Computed values

When a Zn atom (neighbours O at 1.86, 1.91 and 2.00 Å; nearest metal Ga at 2.82 Å; 1.96 Å from the defect) at an O vacancy (charge +1; the missing O was bonded to 2 In, 1 Ga and 1 Zn; nearest metals Ga at 1.5 Å, Zn at 2.0 Å, In at 2.1 Å, In at 2.6 Å and Zn at 3.3 Å) in amorphous InGaZnO$_4$ quenched at 3 K/ps is calculated with LAK on r2SCAN geometries (remark: not checked against measurements; a learned potential made the glass; the isotropic part lacks core polarization; this form is never the stable one in HSE06), the a$_{iso}$(⁶⁷Zn) is 90.0 MHz, the principal ⁶⁷Zn hyperfine coupling constant of smallest magnitude is 79.0 MHz, the ⁶⁷Zn hyperfine principal value (intermediate in magnitude) is 83.0 MHz and the ⁶⁷Zn HFC tensor principal value of greatest magnitude is 108 MHz. We ran DFT-r2SCAN on a Zn atom (neighbours O at 1.98, 2.03, 2.06 and 2.08 Å; H at 1.80 Å; nearest metal Zn at 2.86 Å; 1.8 Å from the defect) at interstitial H (charge 0; as H on metal; nearest metals Zn at 1.7 Å, Zn at 1.8 Å, Zn at 3.0 Å, Zn at 3.2 Å and Zn at 3.3 Å) in amorphous Ga-Zn oxide (Ga:Zn = 1:5) (remark: a learned potential made the glass; the isotropic part lacks core polarization; this form is never the stable one in HSE06) and found that its a$_{iso}$(⁶⁷Zn) is -36.6 MHz, its principal ⁶⁷Zn hyperfine coupling constant of smallest magnitude is -23.5 MHz, its ⁶⁷Zn hyperfine principal value (intermediate in magnitude) is -38.2 MHz and its ⁶⁷Zn HFC tensor principal value of greatest magnitude is -48.2 MHz.